DFT results

Cs<sub>2</sub>BiSb<sub>2</sub> (Fmmm)
functional: r2SCAN+rVV10
mean Bader charge on cesium atoms: 0.72 e
mean Bader charge on bismuth atoms: -0.40 e
mean Bader charge on antimony atoms: -0.52 e

CoCu<sub>14</sub>Al (Amm2)
functional: DFT (r2SCAN)
mean Bader charge on cobalt atoms: -0.30 e
mean Bader charge on copper atoms: -0.10 e
mean Bader charge on aluminum atoms: 1.72 e

C<sub>12</sub>H<sub>12</sub>FN<sub>5</sub>O<sub>3</sub> (P-1)
functional: r2SCAN+rVV10
mean Bader charge on carbon atoms: 0.59 e
mean Bader charge on hydrogen atoms: 0.34 e
mean Bader charge on oxygen atoms: -1.26 e
mean Bader charge on nitrogen atoms: -1.34 e
mean Bader charge on fluorine atoms: -0.69 e

LaNiGa (P2<sub>1</sub>/c)
functional: DFT (r2SCAN)
mean Bader charge on lanthanum atoms: 1.32 e
mean Bader charge on nickel atoms: -0.83 e
mean Bader charge on gallium atoms: -0.49 e

Sc6PS5 (C2/m)
functional: DFT (r2SCAN)
mean Bader charge on scandium atoms: 1.65 e
mean Bader charge on phosphorus atoms: -2.03 e
mean Bader charge on sulfur atoms: -1.57 e

AcAlIO<sub>6</sub> (P312)
functional: DFT (r2SCAN)
mean Bader charge on aluminum atoms: 2.59 e
mean Bader charge on actinium atoms: 2.42 e
mean Bader charge on iodine atoms: 2.98 e
mean Bader charge on oxygen atoms: -1.33 e

Sr<sub>2</sub>GaAsTe<sub>5</sub> (Cmc2<sub>1</sub>)
functional: r2SCAN+rVV10
mean Bader charge on strontium atoms: 1.48 e
mean Bader charge on gallium atoms: 0.68 e
mean Bader charge on arsenic atoms: 0.27 e
mean Bader charge on tellurium atoms: -0.78 e

Zn3BeO4 (I-42m)
functional: DFT (r2SCAN)
mean Bader charge on zinc atoms: 1.27 e
mean Bader charge on beryllium atoms: 1.76 e
mean Bader charge on oxygen atoms: -1.39 e

SrSi<sub>7</sub>N<sub>10</sub> (Pc)
functional: DFT (r2SCAN)
mean Bader charge on strontium atoms: 1.65 e
mean Bader charge on silicon atoms: 3.20 e
mean Bader charge on nitrogen atoms: -2.41 e

Ti5TaSn2 (I4/mmm)
functional: DFT (r2SCAN)
mean Bader charge on titanium atoms: 0.76 e
mean Bader charge on tantalum atoms: -1.32 e
mean Bader charge on tin atoms: -1.25 e

PtZnAl (Cmcm)
functional: DFT (r2SCAN)
mean Bader charge on platinum atoms: -2.35 e
mean Bader charge on zinc atoms: 0.37 e
mean Bader charge on aluminum atoms: 1.97 e

La<sub>2</sub>HTe<sub>2</sub>F (P-6m2)
functional: DFT (r2SCAN)
mean Bader charge on lanthanum atoms: 1.88 e
mean Bader charge on hydrogen atoms: -0.63 e
mean Bader charge on tellurium atoms: -1.14 e
mean Bader charge on fluorine atoms: -0.84 e

AuCu3-type YTl3 (Pm-3m)
functional: DFT (r2SCAN)
mean Bader charge on yttrium atoms: 1.56 e
mean Bader charge on thallium atoms: -0.52 e

KBC<sub>3</sub>F<sub>5</sub> (P2<sub>1</sub>/c)
functional: DFT (r2SCAN)
mean Bader charge on potassium atoms: 0.93 e
mean Bader charge on boron atoms: 2.39 e
mean Bader charge on carbon atoms: 0.21 e
mean Bader charge on fluorine atoms: -0.79 e

TaZnGa<sub>2</sub> (P4/mmm)
functional: DFT (r2SCAN)
mean Bader charge on tantalum atoms: 0.75 e
mean Bader charge on zinc atoms: -0.15 e
mean Bader charge on gallium atoms: -0.30 e

CeIrSn (P-62m)
functional: DFT (r2SCAN)
mean Bader charge on cerium atoms: 1.47 e
mean Bader charge on iridium atoms: -1.57 e
mean Bader charge on tin atoms: 0.11 e

La<sub>3</sub>Mg<sub>4</sub>Zn<sub>4</sub> (Immm)
functional: DFT (r2SCAN)
mean Bader charge on lanthanum atoms: 1.16 e
mean Bader charge on magnesium atoms: 1.27 e
mean Bader charge on zinc atoms: -2.14 e

W<sub>3</sub>Rh<sub>5</sub> (Amm2)
functional: DFT (r2SCAN)
mean Bader charge on tungsten atoms: 0.81 e
mean Bader charge on rhodium atoms: -0.49 e

Eu<sub>2</sub>B<sub>5</sub>O<sub>9</sub>(OH)·H<sub>2</sub>O (P1)
functional: DFT (r2SCAN)
mean Bader charge on europium atoms: 1.66 e
mean Bader charge on hydrogen atoms: 0.60 e
mean Bader charge on boron atoms: 2.43 e
mean Bader charge on oxygen atoms: -1.57 e

Ca<sub>2</sub>C<sub>3</sub> (Fdd2)
functional: DFT (r2SCAN)
mean Bader charge on calcium atoms: 1.43 e
mean Bader charge on carbon atoms: -0.96 e

SrPd<sub>2</sub>Au<sub>3</sub> (P6/mmm)
functional: DFT (r2SCAN)
mean Bader charge on strontium atoms: 1.48 e
mean Bader charge on palladium atoms: -0.24 e
mean Bader charge on gold atoms: -0.33 e

Rb2MgH4 (Pnma)
functional: DFT (r2SCAN)
mean Bader charge on rubidium atoms: 0.81 e
mean Bader charge on magnesium atoms: 1.60 e
mean Bader charge on hydrogen atoms: -0.80 e

LaPd<sub>5</sub>Ge<sub>2</sub> (Immm)
functional: DFT (r2SCAN)
mean Bader charge on lanthanum atoms: 1.63 e
mean Bader charge on palladium atoms: -0.40 e
mean Bader charge on germanium atoms: 0.20 e

Cs<sub>2</sub>PtBr<sub>4</sub>Cl<sub>2</sub> (I4/mmm)
functional: r2SCAN+rVV10
mean Bader charge on cesium atoms: 0.85 e
mean Bader charge on platinum atoms: 0.81 e
mean Bader charge on bromine atoms: -0.38 e
mean Bader charge on chlorine atoms: -0.49 e

SrNi3Zn6 (R3m)
functional: DFT (r2SCAN)
mean Bader charge on strontium atoms: 1.29 e
mean Bader charge on nickel atoms: -0.45 e
mean Bader charge on zinc atoms: 0.01 e

La<sub>2</sub>MgPd<sub>4</sub>Al<sub>3</sub> (P-4m2)
functional: DFT (r2SCAN)
mean Bader charge on lanthanum atoms: 1.55 e
mean Bader charge on magnesium atoms: 1.48 e
mean Bader charge on palladium atoms: -2.11 e
mean Bader charge on aluminum atoms: 1.29 e

Zr<sub>2</sub>TiNi<sub>4</sub>Sb<sub>4</sub> (Pm)
functional: DFT (r2SCAN)
mean Bader charge on zirconium atoms: 1.56 e
mean Bader charge on titanium atoms: 1.26 e
mean Bader charge on nickel atoms: -0.57 e
mean Bader charge on antimony atoms: -0.53 e

Hf<sub>6</sub>PtBi<sub>2</sub> (P-62m)
functional: DFT (r2SCAN)
mean Bader charge on hafnium atoms: 1.01 e
mean Bader charge on platinum atoms: -2.70 e
mean Bader charge on bismuth atoms: -1.69 e

Ti2IrPt (Cmmm)
functional: DFT (r2SCAN)
mean Bader charge on titanium atoms: 1.47 e
mean Bader charge on iridium atoms: -1.50 e
mean Bader charge on platinum atoms: -1.44 e

dinickel boride (Ni<sub>2</sub>B) (Fddd)
functional: DFT (r2SCAN)
mean Bader charge on nickel atoms: 0.11 e
mean Bader charge on boron atoms: -0.22 e

Ni<sub>4</sub>AuZn<sub>5</sub> (P4/mmm)
functional: DFT (r2SCAN)
mean Bader charge on nickel atoms: -0.24 e
mean Bader charge on gold atoms: -0.44 e
mean Bader charge on zinc atoms: 0.28 e

Ta<sub>5</sub>Nb<sub>4</sub>Ir (P4/mmm)
functional: DFT (r2SCAN)
mean Bader charge on tantalum atoms: 0.22 e
mean Bader charge on niobium atoms: 0.13 e
mean Bader charge on iridium atoms: -1.64 e